With PET-OMat-S (machine-learned potential), we obtain for ZrSn2Se6 (C2/m, No. 12) (remark: doubtful: it includes the strain energy of another functional's geometry) a formation energy per atom of -0.6 eV/atom.

Calculations on Al5P2AsBi2 (I-4m2, No. 119) with mBEEF yield a formation energy per atom of -0.4 eV/atom.

Calculations on ZrMoC2 (P63/mmc, No. 194) with PET-MAD-S 1.6 (machine-learned potential) yield a formation energy per atom of -0.6 eV/atom.

Calculations on Pd3AgCu2 (P-3m1) with WC yield a formation energy per atom of -0.1 eV/atom.

Calculations on HfGe3Zr4N2 (Fmmm) with PBEsol yield a formation energy per atom of -0.4 eV/atom.

With PET-OMAD-S (machine-learned potential), we obtain for ordered Sc0.625Ga0.375N (Pmmm, No. 47) a formation energy per atom of -1.3 eV/atom.

With HSE06, we obtain for SrCo2Sn2 (I4/mmm, No. 139) a formation energy per atom of 0.0 eV/atom.

With r2SCAN+D3(BJ)-ATM, we obtain for HfZr2SiO8 (P-42m, No. 111) (remark: doubtful: it includes the strain energy of another functional's geometry) a formation energy per atom of -3.6 eV/atom.

Calculations on Zr4SeS3 (I4mm) with PET-OMAD-S (machine-learned potential) yield a formation energy per atom of -1.5 eV/atom.

Calculations on ZnNb2B6 (P6/mmm, No. 191) with HSE06 yield a formation energy per atom of -0.4 eV/atom.

Calculations on BaIn2Te4 (P4/nbm, No. 125) with r²SCAN yield a formation energy per atom of -1.0 eV/atom.

With r²SCAN, we obtain for PNS (P32) a formation energy per atom of -0.1 eV/atom.

With r2SCAN+SOC, we obtain for V2MoTe6 (C2/m, No. 12) (remark: doubtful: it includes the strain energy of another functional's geometry) a formation energy per atom of -0.3 eV/atom.

Calculations on Sc2NiAs (Amm2) with AM05 yield a formation energy per atom of -0.9 eV/atom.

Calculations on GdSc4 (I4/mmm) with HSE06 (remark: doubtful) yield a formation energy per atom of 0.1 eV/atom.

Calculations on T′-lanthanum copper oxide with vdW-DF2 yield a formation energy per atom of -3.0 eV/atom.

With RPA@r2SCAN, we obtain for NbRhPb (F-43m) a formation energy per atom of -0.2 eV/atom.

Calculations on SnMgTe2 (P3m1, No. 156) with r2SCAN+rVV10 yield a formation energy per atom of -0.5 eV/atom.

With HSE06, we obtain for BaSrW2O8 (I-4) a formation energy per atom of -2.7 eV/atom.

With LDA, we obtain for ordered Mg0.25Cd0.75O (I4/mmm, No. 139) a formation energy per atom of -1.8 eV/atom.

With MS1, we obtain for Ti6AgAl (P-6m2) (remark: doubtful: it includes the strain energy of another functional's geometry) a formation energy per atom of -0.1 eV/atom.

Calculations on BaWS4 (I41/a, No. 88) with HSE06 yield a formation energy per atom of -1.1 eV/atom.

With SevenNet-0 (machine-learned potential), we obtain for TiNbC2 (R3m) a formation energy per atom of -0.6 eV/atom.

Calculations on ZrSi3C4 (P-4m2) with PBEsol yield a formation energy per atom of -0.1 eV/atom.